We ran DFT-r2SCAN on YGaSn (P3m1) and found that its reflectance (450 nm) is 52 %, its reflectance (550 nm) is 49 %, its reflectance (633 nm) is 51 % and its reflectance (650 nm) is 52 %.